DFT results

SnSi2O6 [C2], -1.5% uniaxial strain along [100]
functional: PET-MAD-S 1.6 (machine-learned potential)
lowest optical phonon at the zone centre (negative if imaginary): 114.7 cm⁻¹

ZnCaO<sub>2</sub> [R3m]
functional: PBEsol
lowest optical phonon at the zone centre (negative if imaginary): 83.68 cm⁻¹

PdLi<sub>2</sub>I<sub>6</sub> [I4/mmm]
functional: MACE-MPA-0 (machine-learned potential)
remark: doubtful: it relaxed to a cell whose proportions differ from the given one's by over 8%
lowest optical phonon at the zone centre (negative if imaginary): -172.0 cm⁻¹

BiSeCl (bismuth selenochloride) [Pnma], at 1.5 GPa
functional: PBE
lowest optical phonon at the zone centre (negative if imaginary): 16.26 cm⁻¹
mean electronic relative permittivity: 7.169
long-wavelength refractive index (mean over directions): 2.678

InGaS2 [P4/mmm]
functional: PET-MAD-S 1.6 (machine-learned potential)
lowest optical phonon at the zone centre (negative if imaginary): -61.60 cm⁻¹

NbGaC<sub>2</sub> [P6<sub>3</sub>mc]
functional: PET-OMAD-S (machine-learned potential)
lowest optical phonon at the zone centre (negative if imaginary): 77.69 cm⁻¹

L10 CuNi [P4/mmm]
functional: r2SCAN
lowest optical phonon at the zone centre (negative if imaginary): 198.1 cm⁻¹

Al<sub>2</sub>Zn [P-3m1], -3% biaxial strain in the (0001) plane
functional: PBE
remark: doubtful: the k-mesh, or the interpolation on it, may be too coarse
lowest optical phonon at the zone centre (negative if imaginary): 84.80 cm⁻¹

NbTaAg<sub>2</sub>O<sub>6</sub> [P4/mmm]
functional: SevenNet-0 (machine-learned potential)
lowest optical phonon at the zone centre (negative if imaginary): -140.8 cm⁻¹

SiGe<sub>2</sub>C [P-4m2], +1.5% uniaxial strain along [100], other dimensions held
functional: PET-MAD-S 1.6 (machine-learned potential)
lowest optical phonon at the zone centre (negative if imaginary): 143.2 cm⁻¹

MnSc<sub>2</sub>Ba<sub>2</sub>O<sub>6</sub> [I4/mmm]
functional: PET-OMat-S (machine-learned potential)
lowest optical phonon at the zone centre (negative if imaginary): -221.2 cm⁻¹

Si (silicon) [C2/m], +1.6% biaxial strain in the (001) plane, other dimensions held
functional: modified Tersoff (force field)
lowest optical phonon at the zone centre (negative if imaginary): 93.56 cm⁻¹

NaZn2Ge2 [I4/mmm], -2% uniaxial strain along [001]
functional: PBEsol
lowest optical phonon at the zone centre (negative if imaginary): 43.86 cm⁻¹

wurtzite InSb [P63mc], +1.5% uniaxial strain along [1-100], other dimensions held
functional: LDA
lowest optical phonon at the zone centre (negative if imaginary): 29.38 cm⁻¹

LaO6STi [P312, #149]
functional: MACE-MPA-0 (machine-learned potential)
lowest optical phonon at the zone centre (negative if imaginary): 116.0 cm⁻¹

Zn<sub>2</sub>Ni<sub>2</sub>SbAs [P4mm], -1% uniaxial strain along [001]
functional: PBEsol
lowest optical phonon at the zone centre (negative if imaginary): 90.25 cm⁻¹

La<sub>4</sub>SbP<sub>3</sub> [Pm-3m]
functional: PET-MAD-S 1.6 (machine-learned potential)
lowest optical phonon at the zone centre (negative if imaginary): 67.48 cm⁻¹

Ge<sub>2</sub>SeTe [P4/mmm]
functional: PBEsol
lowest optical phonon at the zone centre (negative if imaginary): -97.55 cm⁻¹

Mg<sub>3</sub>SeTe<sub>2</sub> [P-3m1]
functional: AM05
lowest optical phonon at the zone centre (negative if imaginary): 65.94 cm⁻¹

Hf<sub>2</sub>SiGe [Pmmm], on the lattice of Ti2SiGe
functional: MACE-MPA-0 (machine-learned potential)
lowest optical phonon at the zone centre (negative if imaginary): 47.93 cm⁻¹

α-tin monoxide [P4/nmm], -1.2% biaxial strain in the (001) plane
functional: r2SCAN+D3(BJ)
lowest optical phonon at the zone centre (negative if imaginary): 119.7 cm⁻¹

ZrN (zirconium nitride) [P6<sub>3</sub>/mmc], -1% uniaxial strain along [0001]
functional: r2SCAN
lowest optical phonon at the zone centre (negative if imaginary): 178.6 cm⁻¹

BiSbTe<sub>3</sub>, isolated sheet, +1.5% biaxial strain in its plane
functional: PBE+D3
lowest optical phonon at the zone centre (negative if imaginary): 43.35 cm⁻¹

AlGa<sub>3</sub>InNAs<sub>4</sub> [Cm]
functional: MACE-MPA-0 (machine-learned potential)
lowest optical phonon at the zone centre (negative if imaginary): 52.12 cm⁻¹